First-principles data

a (100)-oriented Ti2CoGe2 surface in P4/mbm (12.1 Å slab) was studied in SOGGA, where its electron work function equals 3.92 eV.
ordered Sn0.5Ge0.5 in Cm was studied in DFT (r2SCAN), where its Ge–neighbour distance averaged over the 4 closest atoms equals 2.593 angstrom.
a (10-10)-oriented MnSrCs2Br6 surface in P-3m1 (13.3 Å slab) was studied in DFT (PBEsol), where its ionization energy equals 4.75 eV.
a (11-20)-oriented NiLaSb surface in P63/mmc (10.9 Å slab) was studied in DFT (r2SCAN), where its mean NN distance equals 2.695 angstrom, its film thickness t from the outermost nuclear positions equals 9.179 angstrom and its smallest interatomic separation equals 2.457 angstrom.